Calculated properties

compound; system; theory; initial-state Bader charge of Hf (no core hole) [e]; atoms-in-molecules (AIM) charge on Hf with the core vacancy present and its charge counted [e]
hydroxylated m-HfO2(001) at a bridging OH coverage of 7.6 nm⁻²; "surface Hf atom (bonded to 6 O, and to N of the adsorbate; 1.1 Å below the adsorbate-free surface's top heavy atom) beside intact adsorbed HNMe2, surface coverage 0.95 nm⁻²"; r²SCAN on r²SCAN+rVV10 geometries; 2.63; 2.76